First-principles data

transition-state theory on optB88-vdW//r2SCAN+rVV10 (no better than guessing on published processes) gives the initial uptake of SiH2I2 after the inhibitor (dimethylamino)trimethylsilane (100 Pa; a full layer wherever it stays) on bare Cu(111) versus methylated amorphous SiO2 (a model of SiOCH), with 2.8 Si-CH3 and 1.4 OH per nm² (precursor at 10 Pa) (remark: r2SCAN+rVV10 missed its lab check on sticking probabilities; first steps on ideal surfaces, not a film's selectivity; one patch of a glass that a learned potential made; the slab may have a lower form; this approach missed its lab check on selectivity; uptake on Cu(111) may be too high; uptake on SiOCH may be too low) a log10 of the uptake selectivity for Cu(111) over SiOCH (ratio of rates) at 250 °C of 12.3, a log10 of the uptake selectivity for Cu(111) over SiOCH (ratio of rates) at 400 °C of 10.7 and a log10 of the uptake selectivity for Cu(111) over SiOCH (ratio of rates) at 550 °C of 9.5.